DFT results

According to rev-vdW-DF2, atomic H adsorbed on Mo(110), with half a layer of O in threefold hollows (2×1) (coverage of 0.89 nm⁻²) (remark: not checked against measurements) has an adsorption energy (negative if bound) of -2.82 eV and an adsorption energy (against half a free H2 molecule) of -0.39 eV.
At the r²SCAN+rVV10 level, antipolar orthorhombic Hf₀.₅Zr₀.₅O₂ (space group Pbca) in which lanthanum and silicon substitute for 6.25% and 3.12% of the cations, respectively, and 1.56% of the oxygen sites are left empty to compensate (fully relaxed Zr₁₅Hf₁₄La₂SiO₆₃ supercell, one special quasi-random structure) (remark: not checked against measurements) shows a shortest edge of the pseudocubic cell of 5.040 Å, a middle edge of the pseudocubic cell of 5.111 Å and a longest edge of the pseudocubic cell of 5.246 Å.
According to DD-r²SCAN, interstitial Ag in α-quartz SiO₂ (#154) (N↑ − N↓ equivalent to 1 μB at q = 0 and 0 μB at q = -1, higher-lying local minimum at q = -1) (remark: one charge is never the lowest (negative U); such barriers missed their lab check, and real ones can be far lower) has a classical capture barrier from the configuration-coordinate curves (electron capture at charge 0) of 0.32 eV and a Marcus capture barrier (electron capture at charge 0) of 0.28 eV.
According to PBEsol ΔSCF on r²SCAN+rVV10 geometries, a Cl atom (in Cl2HSi; bonded to Si; accepting an H bond from O; one of 2 alike) of reacted SiHCl3 (split into Cl2HSi (on O) and Cl (on Ga)) on amorphous InGaZnO₄ with a surface OH density of 6.9 nm⁻² (surface coverage 0.86 nm⁻²) (remark: not checked against measurements; one small patch, and a learned potential made the glass; the surface is metastable, as it has a lower form; other products may be lower) has a core-level Cl 2p3/2 binding-energy shift (relative to Cl bonded to Si in gaseous SiHCl3) of -1.36 eV.
At the rev-vdW-DF2//r²SCAN+rVV10 level, fluorinated α-Al₂O₃(0001), with 15.3 bridging F per nm², after replacing 1.5 O per nm² by 2 F each (1.37 nm² slab cell) (remark: a rebuilt layer, which a real surface needn't reach) shows a shift of the vacuum level from the unmodified surface (against the potential deep in the slab) of 0.93 eV.
At the r²SCAN+rVV10 on rescaled PBEsol geometries level, the close-packed step with a square microfacet (A-step) on the N termination of the (111) surface of TiN (#225) (unreconstructed single-layer step, vicinal (335) surface, terrace width 9.5 Å, most stable edge termination in PBEsol at mid-range chemical potentials, lowest-coordinated atom 3-fold N, deficit of 0.33 N atoms per period relative to bulk plus terraces) (remark: this method missed its lab check; the unreconstructed terrace may be unstable against steps) shows a step formation energy per period (chemical potentials midway between the pure elements' limits) of -664 meV, a step formation energy per length (chemical potentials midway between the pure elements' limits) of -221.6 meV/Å, a step formation energy per period (Ti-rich, at pure Ti's chemical potential) of -1345 meV and a step formation energy per period (N-rich, at pure N's chemical potential) of 18 meV.
At the r²SCAN+rVV10 level, HCOOH/m-HfO₂(-111) (clean surface) (adsorbed without dissociation, 0.76/nm²) (remark: at best metastable, as a reacted form is lower in r2SCAN+rVV10) shows a deformation energy of the surface of 1.64 eV, a deformation energy of the adsorbate of 2.55 eV, an interaction energy of the deformed adsorbate and surface of -5.93 eV, a nonlocal dispersion term of the adsorption energy of -0.31 eV, a zero-point energy change on adsorption of 0.08 eV and a highest harmonic wavenumber of the adsorbate of 3796 cm-1.
At the r2SCAN meta-GGA level, an O atom (bonded to 3 In; 3.08 Å from the defect) at an O vacancy holding one H (charge +1; as H on metal; the missing O was bonded to 3 In and 1 Zn; nearest metals In at 2.0 Å, In at 2.2 Å, Zn at 2.2 Å, In at 2.7 Å and In at 3.5 Å) in a-In–Ga–Zn–O with cation ratio In:Ga:Zn = 5:1:3 (remark: not checked against measurements; a learned potential made the glass; without the cell's charged background, about 0.2 eV higher per unit of positive charge; with the core hole its sign may differ) shows an initial-state O 1s binding-energy shift (relative to its element's mean in the defect-free film) of -0.27 eV and an initial-state O 1s binding-energy shift (relative to the same atom without the defect) of -0.01 eV.
At the r²SCAN+rVV10 level, the polar Pca2₁ phase of HfO₂ with 6.25 cat.% Ce (fully relaxed, one Hf₃₀Ce₂O₆₄ SQS, lowest unconstrained polarization switching pathway found for 32 f.u.) shows a volume per cation site (at the transition state) of 33.34 Å³ and a computed band gap (at the transition state) of 2.32 eV.
At the HSE06 hybrid DFT level, Re on Zr's site in ZrO2 (P42/nmc) (remark: spin-orbit coupling matters here, and is left out; less sure for a partly filled d or f shell; the host's gap may be too narrow) shows a transition level above valence band (+3/+2) of 2.26 eV, a transition level below conduction band (+3/+2) of 3.47 eV, a transition level above valence band (+2/+1) of 2.83 eV, a transition level below conduction band (+2/+1) of 2.91 eV, a transition level above valence band (+1/0) of 3.89 eV and a transition level below conduction band (+1/0) of 1.85 eV.
At the a collision-limit estimate on ωB97M(2)//PBE0-D3(BJ) level, the gas-phase reaction WO2(OH)2 → WO2(OH) + OH (remark: not checked against measurements) shows a log10 of an upper bound on the high-pressure rate constant in s⁻¹ (200 °C) of -35.7, a log10 of an upper bound on the high-pressure rate constant in s⁻¹ (300 °C) of -26.2 and a log10 of an upper bound on the high-pressure rate constant in s⁻¹ (400 °C) of -19.6.
According to PBEsol ΔSCF on r²SCAN+rVV10 geometries, a C atom (in C5H9N2, which has no bond to the surface; bonded to 3 H and N; one of 2 alike) of reacted 1,3-dimethylimidazol-2-ylidene (turned into C5H9N2 (with H from the slab, with no bond to the surface)) on Ru(0001), with a full layer of H in fcc hollows (coverage 0.99 per nm²) (remark: its lab check passed, but had no case like this; other products may be lower; the hole is probably overscreened in this small cell; a charge-transfer final state, so the main line may lie higher) has a core-level C 1s binding energy (from the Fermi level, calibrated to one measured line) of 287.22 eV.
According to rev-vdW-DF2//r²SCAN+rVV10, the reaction SiH2(g) + Cl* → SiH2Cl* (insertion in a surface bond) at a surface Si atom on Cl-covered Si(110) (1.25 nm² cell) (remark: not checked against measurements; a structure isn't fully relaxed; includes the strain of a crowded layer) has a transition-state energy (relative to the separated reactants) of -0.09 eV.
At the optB88-vdW//rev-vdW-DF2 level, the loss of one H atom from adsorbed CH₃N to the Co(0001) surface, leaving CH₂N* and H* (remark: the same calculation in rev-vdW-DF2 missed its lab check) shows an activation barrier from the adsorbed reactant of 0.80 eV.
According to rev-vdW-DF2, the dissociation of CH₂CHC* into CHCHC* and H* on the Si-terminated HfSi(210) surface (lattice parameters b < c < a) (remark: not checked against measurements) has a reaction energy (each species adsorbed separately) of 0.15 eV.
At the ωB97M-V//ωB97X-D3(BJ) level, the gas-phase electron-impact dissociative ionization e + CF₃COOH → CF₂C(O)OH⁺ + F + 2e (parent molecule: trifluoroacetic acid) shows a thermochemical threshold energy at 0 K of 13.88 eV.
According to ωB97M-V//ωB97X-D3(BJ), the gas-phase dissociative ionization e⁻ + GeF3Cl → GeF2Cl + F⁺ + 2 e⁻ (remark: not checked against measurements) has a thermochemical threshold energy at 0 K of 22.60 eV.
At the rev-vdW-DF2//r²SCAN+rVV10 level, the reaction PH3(g) → PH2* + H* (dissociative adsorption) at the two atoms of one dimer (bare Si and bare Si) on clean Si(001)-2×1, with one Sn atom just under the site (2.36 nm² cell) (remark: r2SCAN+rVV10 missed its lab check on barriers; the adsorbed state is at another site) shows an activation barrier (from the adsorbed state) of 0.75 eV.
According to PBEsol + Landauer transport, the bcc tungsten (110) junction containing 12.3 fluorine atoms per square nanometre at the interface (from bottom to top, no twist between close-packed directions) (remark: the same calculation in r2SCAN missed its lab check on sharp joins of pure metals; an idealized interface) has a specific resistance of 2.75 fΩ m², a mean electron reflection probability of 71.0 % and a Landauer conductance per area of 0.2582 ×10¹⁵ S/m².
At the ωB97M-V//ωB97X-D3(BJ) level, the gas-phase dissociation GeCl3(Me-amd)⁻ → GeCl3⁻ + Me-amd (Me-amd: N,N'-dimethylacetamidinato) (remark: not checked against measurements) shows a dissociation energy at 0 K of 0.65 eV.
According to r2SCAN meta-GGA, Hf₀.₅Zr₀.₅O₂, polar orthorhombic Pca21 structure, O sublattice 1.56% vacant with no charge compensation ((111) film, biaxial strain ε = -2%, one quasi-random cation arrangement in a Hf₁₆Zr₁₆O₆₃ cell) (remark: not checked against measurements) has a lattice constant a of 5.216 Å, a lattice constant b of 5.020 Å and a lattice constant c of 5.040 Å.
At the DD-PBE0 on r²SCAN geometries level, Ru interstitial in amorphous SiOCN with an H content of 11% (q = 0, ensemble mean over amorphous models, lowest-energy site in each) (remark: not checked against measurements; the glass is a bond-switching model) shows a solution energy (against a free Ru atom) of -2.31 eV.
According to r2SCAN meta-GGA, an H-occupied O vacancy in amorphous In-Ga oxide with In:Ga = 1:2 (defect charge +1, H bridging Ga and In at 1.66 and 1.97 Å respectively, H to nearest O 2.61 Å) (remark: a learned potential made the glass; this method's wavenumbers just missed their lab check) has a highest harmonic wavenumber of H of 1627 cm-1 and a Bader charge of H of -0.47 e.
According to HSE06 at r²SCAN's lattice, the H–In complex (Hᵢ–In_{Ga}) in hexagonal GaN (charge -1, Cs symmetry, local vibrational mode: the 3rd highest of 3) has a harmonic wavenumber (72-site cell, one k-point) of 1201 cm-1.
According to HSE06 on r²SCAN geometries, a Ga atom (neighbours O at 1.82, 1.83 and 1.86 Å; H at 1.62 Å; nearest metal Zn at 3.09 Å; 1.39 Å from the defect) at an O vacancy holding two H (charge +2; as one H on metal and a hydroxyl; the missing O was bonded to 2 Ga and 1 Zn; nearest metals Ga at 1.4 Å, Zn at 1.9 Å, Ga at 2.3 Å, Zn at 3.6 Å and Zn at 3.6 Å) in amorphous Ga-Zn oxide (Ga:Zn = 1:5) (remark: such values missed their lab check; a learned potential made the glass; includes a lasting rearrangement of the glass) has a quadrupole coupling C_Q of ⁷¹Ga of 7.7 MHz and a field-gradient asymmetry η of 0.07.
According to HSE06 hybrid DFT, interstitial Se inside the layer in free-standing monolayer WSSe (Janus 2H) (remark: the same atoms are lower as another defect; not checked against measurements) has a binding energy of the free neutral atom to the sheet (positive if bound) of -4.69 eV.
At the binary-encounter-Bethe (BEB) theory on Hartree-Fock orbitals with an ωB97M-V threshold level, gaseous GeFBr (name: bromofluorogermylene) (remark: not checked against measurements) shows a peak total electron-impact ionization cross section of 7.85 Å² and an electron energy at the peak of the ionization cross section of 69 eV.
According to r²SCAN-D4//ωB97X-D3(BJ), the gas-phase ion-pair formation e⁻ + SnF2(OH) → SnF(OH)⁺ + F⁻ + e⁻ (remark: not checked against measurements) has a thermochemical threshold energy at 0 K of 9.64 eV.
According to ωB97X-D3(BJ), the transition state of the gas-phase ligand exchange SiCl(CH3)3 + BH3 → SiH(CH3)3 + BH2Cl (singlet path) has a Si-Cl distance (breaking bond) of 2.40 Å, a Si-Cl Mayer bond order (breaking bond) of 0.54, a B-H distance (breaking bond) of 1.24 Å, a B-H Mayer bond order (breaking bond) of 0.65, a Si-H distance (forming bond) of 1.86 Å and a Si-H Mayer bond order (forming bond) of 0.30.
At the harmonic transition-state theory on optB88-vdW//rev-vdW-DF2 level, the Al(C₂H₅)I₂* → AlI₂* + C₂H₅* step on the Al-terminated (110) facet of γ-TiAl (remark: the same calculation in rev-vdW-DF2 missed its lab check on barriers; the saddle has no imaginary mode on a rigid slab) shows a log10 of the forward rate constant in s⁻¹ (200 °C) of 9.3, a log10 of the forward rate constant in s⁻¹ (300 °C) of 9.8, a log10 of the forward rate constant in s⁻¹ (400 °C) of 10.1, a log10 of the backward rate constant in s⁻¹ (300 °C, per site at unit coverages) of 10.8 and a log10 of the reaction probability per collision from the gas (300 °C) of 0.0.
At the r2SCAN meta-GGA level, Ta on Zn's site in zinc-blende ZnSe (F-43m) (remark: the spin is unsure) shows a unpaired electrons (charge +3) of 0.0, a unpaired electrons (charge +2) of 1, a unpaired electrons (charge +1) of 2, a local moment on the Ta atom (charge +2, in its PAW sphere) of 0.68 μB and a local moment on the Ta atom (charge +1, in its PAW sphere) of 1.31 μB.
According to r²SCAN + Boltzmann transport with a constant mean free path, C14 YOs2 (P63/mmc) (r2SCAN structure) (remark: this method missed its lab check; a component's sign depends on the scattering that is assumed) has an ordinary weak-field Hall coefficient at 295 K (negative if electron-like) (field along a) of 1.04 ×10⁻¹⁰ m³/C, an ordinary weak-field Hall coefficient at 295 K (negative if electron-like) (field along c) of 1.89 ×10⁻¹⁰ m³/C and an ordinary weak-field Hall coefficient at 295 K (negative if electron-like) (averaged over directions) of 1.32 ×10⁻¹⁰ m³/C.